DFT results

formula, space group, system, experiment, theory, remark, result
silicon carbide (SiC), "P63mc, hexagonal", "4H polytype, in compression along [0001], other stresses relaxed", -, DFT-r2SCAN, -, strain energy at 0.8% compressive strain 1.2 meV atom⁻¹; strain energy at 2% compressive strain 7.6 meV atom⁻¹; strain energy at 4% compressive strain 30.9 meV atom⁻¹; strain energy at 6% compressive strain 70.9 meV atom⁻¹; strain energy at 8% compressive strain 128.0 meV atom⁻¹; strain energy at 10% compressive strain 202.5 meV atom⁻¹
gaseous Hf(OH)4, -, -, -, PBE0-D3(BJ), -, "d_Hf-O (central atom-ligand bond) 1.926 angstrom; IAO partial charge of the central Hf atom 1.66 e; q_Bader(Hf), central atom 2.73 e"
Ta3B4, "Immm, orthorhombic", "r2SCAN structure, axes a < b < c", -, LAK, -, ballistic conductance per unit area across the (001) plane 0.607 ×10¹⁵ S/m²; ballistic conductance per unit area across the (100) plane 0.794 ×10¹⁵ S/m²; ballistic conductance per unit area across the (010) plane 0.702 ×10¹⁵ S/m²; ballistic conductance per unit area across the (110) plane 0.715 ×10¹⁵ S/m²; ballistic conductance per unit area across the (101) plane 0.787 ×10¹⁵ S/m²; ballistic conductance per unit area across the (011) plane 0.698 ×10¹⁵ S/m²
Lu-substituted wurtzite AlN (8.33% cation-site substitution), -, "(0001) film at -2% biaxial strain, one quasi-random Al44Lu4N48 cell", -, DFT-r2SCAN, not checked against measurements, lattice constant a 3.097 angstrom; cell parameter c 5.085 angstrom
clean (110)-oriented RuAl surface, -, "C atom (in C6H18N3Si; bonded to 3 H and N; one of 6 alike) of reacted SiH(NMe2)3 (split into C6H18N3Si (on Ru) and H (on Ru)), coverage 1.00 per nm²", -, RPBE ΔSCF on r2SCAN+rVV10 geometries, "its lab check passed, but had no case like this; other products may be lower; the hole is probably overscreened in this small cell; a charge-transfer final state, so the main line may lie higher", Fermi-referenced C 1s XPS binding energy calibrated to a single measured peak 285.91 eV
pristine surface of amorphous Al2O3, -, "surface O atom (bonded to 2 Al; 3.7 Å below the adsorbate-free surface's top heavy atom) beside reacted HF (split into F (on Al) and H (on O)), coverage 0.90 per nm²", -, r2SCAN+rVV10, "one small patch, and a learned potential made the glass; other products may be lower", shortest O–Al bond 1.69 angstrom; maximum O–Al bond length 1.70 angstrom
"rearranged form of bare β-Si3N4(0001), after replacing 2 N by 3 O at 0.7 places per nm²", -, "reaction 2 N(surface) + 3 H2O(g) → 3 O(surface) + 2 NH3(g), 1.50 nm² cell", -, HSE06//r2SCAN+rVV10, not checked against measurements; its edge-sharing tetrahedra may be unusually reactive, mean differential reaction energy over the range from zero to this coverage -4.50 eV
InGaZnO4, P2/m, "Mg on Zn's site next to interstitial F, Ga and Zn ordered in rows, charge 0, spin 1/2, about C1 symmetry, nucleus: In with 6 O at 2.16 to 2.23 Å, 5.09 Å from the atom with the most spin", -, r2SCAN on HSE06 geometries, "a lower, rearranged state exists; the isotropic part lacks core polarization", A_iso(¹¹⁵In) -7.49 MHz; anisotropic ¹¹⁵In hyperfine interaction constant b (A∥ = a + 2b) -0.17 MHz
gaseous MoCpH2, -, name: (cyclopentadienyl)dihydridomolybdenum, -, ωB97M-V without VV10//ωB97X-D3(BJ), -, total dipole moment 3.85 D
splitting of an adsorbed N2H4 molecule into 2 NH2 adspecies on Ni(111), -, -, -, optB88-vdW//rev-vdW-DF2, the same calculation in rev-vdW-DF2 missed its lab check, "ETS − EIS, with the adsorbed reactant as initial state 0.48 eV; ETS − E(gas-phase reactant) -0.80 eV"
O vacancy with 2 La in place of 2 Hf beside it near the interface of monoclinic HfO2(001) on amorphous SiO2, -, 0.7 Å into the monoclinic HfO2 from interface 1, -, TASK, one site in one model; one charge is only metastable; the same calculation in HSE06 missed its lab check, +2/+1 transition energy with respect to the valence-band top of monoclinic HfO2 -0.24 eV; +2/0 transition energy with respect to the valence-band top of monoclinic HfO2 -0.51 eV; +1/0 transition energy with respect to the valence-band top of monoclinic HfO2 -0.78 eV
nickel monosilicide (NiSi), "Pnma, orthorhombic", "He at a vacancy trap on the Si sublattice, He next to 6 Ni and 4 Si, including the vacancy's formation, He taken from He gas, removed Si referred to the pure element", -, PBEsol on rescaled r2SCAN geometries, not checked against measurements, dissolution energy neglecting zero-point vibrations 3.55 eV; ZPE-corrected solution energy (ZPE from r2SCAN) 3.62 eV
vacuum-separated HfO2 (-111) slab containing 5 cation layers and constructed from the monoclinic structure (space group P21/c), -, with 3 NH3 taken up on each face per 44 Å² cell, -, r2SCAN+rVV10, the same calculation in HSE06 missed its lab check; sensitive to the arrangement of H; the k-mesh can miss a band edge, "IP (bulk VBM, average of both sides) 4.47 eV"
polar orthorhombic (Pca21) Hf0.5Zr0.5O2 with Mg on 3.12% of the cation sites and compensating vacancies on 1.56% of the O sites, -, "(001) film at 0% biaxial strain, one quasi-random Zr16Hf15MgO63 cell", -, r2SCAN+rVV10, -, effective coordination number of oxygen 3.4; mean O bond length 2.134 angstrom
conversion of the ring species cyclo[C(CH3)CH2CH2CH2CH]* to cyclo[C(CH3)CH2CH2CHCH]* with release of H* onto Ru(0001), -, -, -, harmonic transition-state theory on optB88-vdW//rev-vdW-DF2, the same calculation in rev-vdW-DF2 missed its lab check on barriers, decadic logarithm of the forward rate coefficient in s⁻¹ at 200 °C 10.9; decadic logarithm of the forward rate coefficient in s⁻¹ at 300 °C 11.3; decadic logarithm of the forward rate coefficient in s⁻¹ at 400 °C 11.6; base-10 logarithm of the per-site reverse rate constant in s⁻¹ at 300 °C and unit coverages 7.0; log10 of the reaction probability per incident gas molecule at 300 °C 0.0
GSF configuration at 50% of the 1/6[11-2] slip vector on (111) in a chemically disordered fcc Cu0.5Au0.5 alloy, -, without segregation, -, RPBE on r2SCAN geometries, not checked against measurements, generalized stacking fault energy 97.7 mJ/m²
pristine W(110), -, "reaction MoO2Cl2 → MoO2Cl* + Cl* at a full inhibitor layer of butylphosphonic acid (bound by BuPO3H2 → PC4H10O3* + ½ H2; 5.4 per nm²), less one molecule per cell,, 1.48 nm² cell", -, optB88-vdW//r2SCAN+rVV10, "not checked against measurements; the inhibitors move aside, over an unknown barrier; the reference layer relaxed to a lower form; the top may be a constrained point on the way into the layer", energy of the transition state with respect to the separated reactants -0.54 eV
gaseous BrO2, -, name: bromine dioxide, -, ωB97X-D3(BJ), -, ZPE correction 0.138 eV
amorphous carbon-doped silicon oxide (SiCOH) with a methyl/Si molar ratio of two thirds (represented by Si27C18O45H54), -, "reaction Si-O + NH3 → Si-NH2 + H-O of one molecule with one Si-O bond, at one 1.61 Å bond picked as typical, with the attacked Si bonded to 4 O, and the leaving O to 2 Si at an angle of 139° to the bond, at the transition state", -, r2SCAN+rVV10, the glass is a bond-switching model, imaginary frequency (rest of the glass fixed) 616 1/cm; distance of the departing oxygen atom from the attacked silicon atom 2.37 angstrom; distance of the molecule's nitrogen atom from the attacked silicon atom 1.81 angstrom; distance between the N of the molecule and the transferred H 1.16 angstrom; O···H distance (leaving atom to transferred atom) 1.35 angstrom
an isolated pair of neutral La and Ta atoms, -, "lowest electronic state found, the interaction energy over the bare nuclei's repulsion", -, scalar-relativistic r2SCAN, "not checked against measurements; r2SCAN's free La atom has a configuration that isn't the lowest in CCSD(T); lacks spin-orbit coupling, which matters here", screening function at r = 1.1 Å 0.00351; screening function at r = 1.2 Å 0.00246; screening function at r = 1.3 Å 0.00170; screening function at r = 1.4 Å 0.00116; screening function at r = 1.5 Å 0.000767; screening function at r = 1.6 Å 0.000478
isolated Y⁰–Y⁰ atom pair, -, "lowest electronic state found, classical scattering by the repulsive part of the potential, by centre-of-mass energy", -, scalar-relativistic Hartree-Fock, not checked against measurements, diffusion cross-section Q⁽¹⁾ at E = 100 eV 5.16 Å²; diffusion cross-section Q⁽¹⁾ at E = 300 eV 3.17 Å²; diffusion cross-section Q⁽¹⁾ at E = 1000 eV 1.65 Å²; diffusion cross-section Q⁽¹⁾ at E = 3000 eV 0.851 Å²
diamond cubic silicon, "Fd-3m, cubic", point defect Mn_Si, "Si (Fd-3m): defect level above the valence band 0.34 eV (for Mn, donor, substitutional), defect level below the conduction band 0.43 eV (for Mn, donor), defect level below the conduction band 0.43 eV (for Mn, acceptor, 0/-, substitutional), defect level below the conduction band 0.43 eV (for Mn, acceptor, substitutional)", r2SCAN with HSE06 band edges, less sure for a partly filled d or f shell; this method missed its lab check, charge-state transition level (+1/0) referenced to the VBM 0.30 eV; charge-state transition level (+1/0) under the CBM 0.84 eV; charge-state transition level (0/-1) referenced to the VBM 0.83 eV; charge-state transition level (0/-1) under the CBM 0.31 eV
O vacancy with 2 N in place of 2 O beside it near the interface of amorphous SiO2 on amorphous InGaZnO4, -, 1.3 Å into the amorphous InGaZnO4 from interface 1, -, HISS, one site in one model; a metastable level in HSE06; the glass itself may hold the carrier; the same calculation in HSE06 missed its lab check, (-1/-2) charge transition level above the VBM of amorphous InGaZnO4 3.42 eV
the gas-phase ion-pair formation e⁻ + NbO2Br → NbOBr⁺ + O⁻ + e⁻, -, -, -, CCSD(T)//ωB97X-D3(BJ), not checked against measurements; some of this molecule's thresholds have a large triples correction, thermochemical threshold at 0 K 13.24 eV
iridium (Ir), "Fm-3m, cubic", -, -, DFT-r2SCAN, not checked against measurements, area-normalized bulk ballistic conductance G_bal/A along [110] at room temperature 2.01 ×10¹⁵ S/m²
reaction HMe-amd* → Me-amd* + H* on Si-terminated CoSi2(111), -, "HMe-amd: N,N'-dimethylacetamidine, Me-amd: N,N'-dimethylacetamidinate", -, harmonic transition-state theory on optB88-vdW//rev-vdW-DF2, the same calculation in rev-vdW-DF2 missed its lab check on barriers, decadic logarithm of the forward rate coefficient in s⁻¹ at 200 °C 4.4; decadic logarithm of the forward rate coefficient in s⁻¹ at 300 °C 5.8; decadic logarithm of the forward rate coefficient in s⁻¹ at 400 °C 6.7; base-10 logarithm of the per-site reverse rate constant in s⁻¹ at 300 °C and unit coverages 3.0; log10 of the reaction probability per incident gas molecule at 300 °C -0.1
gas-phase EI fragmentation ReO3Cl + e⁻ → [ReO3]⁺ + Cl + 2e⁻, -, -, -, PBE0-D3(BJ)//ωB97X-D3(BJ), not checked against measurements, thermochemical threshold at 0 K 14.82 eV
c-boron nitride, -, point defect Ta_i, -, G0W0@r2SCAN + r2SCAN relaxation energies, "a lower state may be missing; not converged with the cell's size; spin-orbit coupling matters here, and is left out; less sure for a partly filled d or f shell; the host's gap may be too narrow; not checked against measurements", charge-state transition level (+1/-1) referenced to the VBM 4.56 eV
"cleavage of hydrogen from surface-bound COOH, with CO2 and H both staying adsorbed, on Mo5Si3(110) terminated by silicon", -, -, -, RPBE//rev-vdW-DF2, not checked against measurements, "reaction energy relative to isolated adsorbed species, without coadsorbate interactions -0.17 eV"
the second transition state in the aqueous cleavage of the In-Sb bond of InCl2(H2O)-SbH2 (a cluster model of InSb) by HCl, -, "3 further explicit waters, etchant at 1 mol/L, its parts already together, a path on which the metal first binds the new group; at this point: 2 H transfers", -, B3LYP-D4/C-PCM, -, In–Sb distance to the leaving group 2.769 angstrom; imaginary-mode frequency νi (magnitude) 731 1/cm
OH-terminated amorphous SiO2 (4.1 OH nm⁻²), -, "etch step (*O)2SiF2 + Cl2(g) → (*O)SiClF2 + *OCl (Cl2 breaking the Si-O back bond; once the site has reacted with 1 HF), at the Si that starts bonded to F at 1.57, F at 1.58, O at 1.61 and O at 1.61 Å, whose 1.61 Å bond breaks, 1.45 nm² cell", -, r2SCAN+rVV10, "one patch of a glass that a learned potential made; one site of one small amorphous model; the surface is metastable, as it has a lower form", ZPE correction to Ea (adsorbed state → TS) -0.01 eV; ΔE_ZPE of the transition state vs. separated reactants 0.00 eV; vibrational zero-point correction to ΔE_ads of the unreacted molecule 0.01 eV; ZPE correction to the reaction energy (separated reactants → product) 0.00 eV
"reaction in water in which HF, acting with acetic acid, cleaves the Si–O bond of a Si(OSiH3)2(OH)-OSiH3 cluster used to model SiO2", -, "3 further explicit waters, etchant at 1 mol/L, its parts already together, associative path", -, ωB97M-V/SMD//B3LYP-D4, this method missed its lab check, gas-phase electronic contribution to the activation free energy at 25 °C -25.5 kJ/mol; continuum solvation contribution to the Gibbs energy of activation at 25 °C -2.5 kJ/mol; vibrational zero-point term in the activation Gibbs energy at T = 25 °C 12.9 kJ/mol; thermal contribution to the activation enthalpy (excluding zero-point energy) at 25 °C -4.8 kJ/mol; contribution of the entropy of activation to ΔG‡ at 25 °C (−TΔS‡) 69.9 kJ/mol